We ran optB88-vdW//rev-vdW-DF2 on the formation of CH2* and NH* from CH2NH* on the Mo/N-terminated (001) facet of β-phase Mo2N (remark: not checked against measurements) and found that its reaction energy (each species adsorbed separately) is -0.28 eV.

When the inelastic electron–C4H2 collision yielding the cation C2H⁺ and the anion C2H⁻ in the gas phase (parent molecule: butadiyne) is calculated with ωB97M-V//ωB97X-D3(BJ) (remark: not checked against measurements), the thermochemical threshold energy at 0 K is 15.50 eV.